First-principles data

Q: What does DFT (r2SCAN) give for FePbGe (iron lead germanide) (space group P4/mbm)?
A: The D_calc is 9.798 g cm⁻³, the nearest-neighbor distance averaged over all atoms is 2.625 Å, the a is 6.454 Å and the c-axis lattice parameter is 5.464 Å.

Q: What does DFT (r2SCAN) give for PSO (space group I4/mmm)?
A: The D_calc is 3.235 g cm⁻³, the nearest-neighbor distance averaged over all atoms is 2.030 Å, the a is 3.465 Å, the c-axis lattice parameter is 13.52 Å and the avg. NN distance at the P site (4 neighbors) is 2.038 Å.

Q: What does DFT (PBEsol) give for CsGeS3 (space group P-1)?
A: The D_calc is 3.499 g cm⁻³, the nearest-neighbor distance averaged over all atoms is 2.451 Å, the a is 6.425 Å, the unit-cell edge length b is 7.130 Å, the c-axis lattice parameter is 7.579 Å and the avg. NN distance at the Ge site (5 neighbors) is 2.337 Å.

Task: estimate the DFT (PBEsol) result for Dy2FeRu3Si4 (dysprosium iron ruthenium silicide) (space group C222).
Answer: D_calc 8.361 g cm⁻³, nearest-neighbor distance averaged over all atoms 2.469 Å, a 5.766 Å, unit-cell edge length b 9.512 Å, c-axis lattice parameter 5.767 Å and avg. NN distance at the Fe site (4 neighbors) 2.289 Å

Task: estimate the DFT (PBEsol) result for Co3Se2 (space group Cmcm).
Answer: D_calc 8.751 g cm⁻³, nearest-neighbor distance averaged over all atoms 2.347 Å, a 3.326 Å, unit-cell edge length b 11.18 Å, c-axis lattice parameter 6.830 Å and first-shell ⟨d⟩ at the Co site 2.498 Å

Q: What does DFT (r2SCAN) give for the Mn-Pt-Fe compound Mn3Pt2Fe3 (space group R-3m) (remark: not the ground state)?
A: The D_calc is 10.76 g cm⁻³, the nearest-neighbor distance averaged over all atoms is 2.565 Å, the a is 4.290 Å, the c-axis lattice parameter is 20.98 Å and the first-shell ⟨d⟩ at the Mn site is 2.783 Å.

Q: What does DFT (PBEsol) give for Fe2InGa3Se8 (iron indium gallium selenide) (space group C2) (antiferromagnetic order between adjacent (001) planes)?
A: The D_calc is 5.232 g cm⁻³ and the nearest-neighbor distance averaged over all atoms is 2.419 Å.

Task: estimate the DFT (PBEsol) result for the Cr-Ga compound CrGa2 (space group P6/mmm).
Answer: D_calc 7.305 g cm⁻³, nearest-neighbor distance averaged over all atoms 2.563 Å, a 4.243 Å, c-axis lattice parameter 2.791 Å and avg. NN distance at the Ga site (3 neighbors) 2.450 Å

Q: What does DFT (r2SCAN) give for In2S (space group Fmm2)?
A: The D_calc is 5.493 g cm⁻³, the nearest-neighbor distance averaged over all atoms is 2.799 Å, the a is 4.130 Å, the unit-cell edge length b is 12.15 Å, the c-axis lattice parameter is 6.305 Å and the avg. NN distance at the S site (6 neighbors) is 2.853 Å.
In the lab, In2S (phase not stated) shows a density of 5.87 g/cm³.

Q: What does HSE06+D3 give for C5H8NO3PTe (space group P21/c)?
A: The D_calc is 2.163 g cm⁻³, the nearest-neighbor distance averaged over all atoms is 1.176 Å, the a is 8.395 Å, the unit-cell edge length b is 11.35 Å, the c-axis lattice parameter is 9.311 Å and the conventional unit cell angle β is 91.71 deg.

Q: What does DFT (r2SCAN) give for TiIrCoPt (space group F-43m)?
A: The D_calc is 14.22 g cm⁻³, the nearest-neighbor distance averaged over all atoms is 2.656 Å, the a is 6.134 Å and the avg. NN distance at the Pt site (8 neighbors) is 2.656 Å.

Q: What does DFT (r2SCAN) give for the Ca-Co-Ga compound CaCoGa6 (space group P4/mmm)?
A: The D_calc is 6.115 g cm⁻³, the nearest-neighbor distance averaged over all atoms is 2.531 Å, the a is 4.130 Å and the avg. NN distance at the Co site (8 neighbors) is 2.447 Å.

Q: What does hybrid DFT (HSE06) give for KRb5Ag2Br4 (potassium rubidium silver bromide) (space group C2/m)?
A: The D_calc is 3.138 g cm⁻³, the nearest-neighbor distance averaged over all atoms is 3.465 Å, the a is 8.640 Å, the unit-cell edge length b is 15.11 Å, the c-axis lattice parameter is 8.638 Å and the conventional unit cell angle β is 109.9 deg.

Task: estimate the DFT (r2SCAN) result for NaPbHfNbO6 (space group F-43m).
Answer: D_calc 7.526 g cm⁻³, nearest-neighbor distance averaged over all atoms 2.164 Å, a 8.080 Å and avg. NN distance at the Pb site (12 neighbors) 2.857 Å

Task: estimate the hybrid DFT (HSE06) result for NaBaLaBr6 (sodium barium lanthanum bromide) (space group P3).
Answer: D_calc 4.649 g cm⁻³, nearest-neighbor distance averaged over all atoms 3.119 Å, a 8.181 Å, c-axis lattice parameter 4.799 Å and avg. NN distance at the Ba site (9 neighbors) 3.332 Å

Q: What does DFT (PBEsol) give for NaIn3As2Se2 (space group P-4m2)?
A: The D_calc is 4.763 g cm⁻³, the nearest-neighbor distance averaged over all atoms is 2.651 Å, the a is 4.266 Å, the c-axis lattice parameter is 12.94 Å and the avg. NN distance at the Na site (4 neighbors) is 2.847 Å.

Q: What does r²SCAN+rVV10 give for MgSn2Cl6 (space group C2/m)?
A: The D_calc is 3.297 g cm⁻³, the nearest-neighbor distance averaged over all atoms is 2.578 Å, the a is 16.02 Å, the unit-cell edge length b is 3.893 Å, the c-axis lattice parameter is 7.668 Å and the conventional unit cell angle β is 91.03 deg.

Task: estimate the DFT (r2SCAN) result for SrAu4Sb4 (space group I4/m).
Answer: D_calc 9.052 g cm⁻³, nearest-neighbor distance averaged over all atoms 2.737 Å, a 9.665 Å, c-axis lattice parameter 5.351 Å and avg. NN distance at the Sb site (4 neighbors) 2.745 Å

Task: estimate the DFT (r2SCAN) result for AlGaSb2O8 (space group Cm).
Answer: D_calc 5.355 g cm⁻³, nearest-neighbor distance averaged over all atoms 1.880 Å, a 12.30 Å, unit-cell edge length b 3.850 Å, c-axis lattice parameter 6.419 Å and conventional unit cell angle β 107.2 deg

Q: What does r²SCAN+rVV10 give for Fe2BiNbO6 (iron bismuth niobium oxide) (space group R3)?
A: The D_calc is 7.147 g cm⁻³, the nearest-neighbor distance averaged over all atoms is 2.035 Å, the a is 5.484 Å, the c-axis lattice parameter is 13.64 Å and the avg. NN distance at the Fe site (3 neighbors) is 2.076 Å.

Task: estimate the hybrid DFT (HSE06) result for Y2Zr2Se7 (yttrium zirconium selenide) (space group C2/m).
Answer: D_calc 4.256 g cm⁻³, nearest-neighbor distance averaged over all atoms 2.602 Å, a 8.353 Å, unit-cell edge length b 12.24 Å, c-axis lattice parameter 7.019 Å and conventional unit cell angle β 97.04 deg

Task: estimate the DFT (r2SCAN) result for Ca7As3O2 (space group I4/mmm).
Answer: D_calc 3.423 g cm⁻³, nearest-neighbor distance averaged over all atoms 2.549 Å, a 4.602 Å, c-axis lattice parameter 24.61 Å and first-shell ⟨d⟩ at the As site 3.209 Å

Task: estimate the DFT (PBEsol) result for Ba2UCrO6 (space group P4/mmm) (P4/mmm order with 67% unlike pairs).
Answer: D_calc 7.719 g cm⁻³ and nearest-neighbor distance averaged over all atoms 2.201 Å

Task: estimate the hybrid DFT (HSE06) result for Li2HgSiSe4 (space group Ama2).
Answer: D_calc 4.746 g cm⁻³, nearest-neighbor distance averaged over all atoms 2.383 Å, a 8.389 Å, unit-cell edge length b 8.379 Å and c-axis lattice parameter 11.12 Å

Q: What does hybrid DFT (HSE06) give for Zn3Hg2SeTe4 (space group R3m)?
A: The D_calc is 6.505 g cm⁻³, the nearest-neighbor distance averaged over all atoms is 2.665 Å, the a is 4.402 Å, the c-axis lattice parameter is 54.14 Å and the avg. NN distance at the Zn site (4 neighbors) is 2.660 Å.

Q: What does DFT (r2SCAN) give for Ir5Ni (space group P4/mmm)?
A: The D_calc is 20.62 g cm⁻³, the nearest-neighbor distance averaged over all atoms is 2.645 Å, the a is 2.715 Å, the c-axis lattice parameter is 11.14 Å and the avg. NN distance at the Ni site (12 neighbors) is 2.626 Å.

Task: estimate the DFT (PBEsol) result for the Fe-Ni-In-Ga compound Fe4Ni8In3Ga (space group Pm-3m).
Answer: D_calc 9.156 g cm⁻³, nearest-neighbor distance averaged over all atoms 2.476 Å, a 5.856 Å and avg. NN distance at the Ni site (14 neighbors) 2.705 Å

Q: What does DFT (r2SCAN) give for Sc2TaCo2 (space group Cmmm)?
A: The D_calc is 7.560 g cm⁻³, the nearest-neighbor distance averaged over all atoms is 2.641 Å, the a is 3.059 Å, the unit-cell edge length b is 18.91 Å, the c-axis lattice parameter is 2.953 Å and the avg. NN distance at the Co site (13 neighbors) is 2.782 Å.

Task: estimate the DFT (r2SCAN) result for Lu5CuSe6S2 (space group R3m).
Answer: D_calc 6.764 g cm⁻³, nearest-neighbor distance averaged over all atoms 2.583 Å, a 7.991 Å, c-axis lattice parameter 19.66 Å and first-shell ⟨d⟩ at the Lu site 2.755 Å

Task: estimate the hybrid DFT (HSE06) result for Ca2BiInS5 (calcium bismuth indium sulfide) (space group Cmc2_1).
Answer: D_calc 4.416 g cm⁻³, nearest-neighbor distance averaged over all atoms 2.626 Å, a 3.967 Å, unit-cell edge length b 17.45 Å, c-axis lattice parameter 12.26 Å and avg. NN distance at the Ca site (8 neighbors) 3.083 Å

Q: What does DFT (PBEsol) give for the Mn-Pd compound MnPd8 (space group I4/mmm) (antiferromagnetic order between adjacent (001) planes)?
A: The D_calc is 11.60 g cm⁻³ and the nearest-neighbor distance averaged over all atoms is 2.701 Å.

Task: estimate the DFT (r2SCAN) result for InGaAl2N3P (space group Imm2).
Answer: D_calc 4.630 g cm⁻³, nearest-neighbor distance averaged over all atoms 2.014 Å, a 6.718 Å, unit-cell edge length b 6.919 Å and c-axis lattice parameter 9.615 Å